Compound & Functional & log10 of the forward rate coefficient in s⁻¹ at 200 °C & log10 of the forward rate coefficient in s⁻¹ at 300 °C & log10 of the forward rate coefficient in s⁻¹ at 400 °C & log10 of the reverse rate constant in s⁻¹ at 300 °C, per site at unit coverages \\
\hline
the reaction CCC* → C2* + C* on Ir(111) & harmonic transition-state theory on RPBE//rev-vdW-DF2 & 2.7 & 4.5 & 5.8 & 1.0 \\
CH₃C(N)NC(CH₂)O(a) → CH₃C(N)NC(CH)O(a) + H(a) on the Cu(111) facet & harmonic transition-state theory on RPBE//rev-vdW-DF2 & 0.2 & 2.5 & 4.1 & 8.5 \\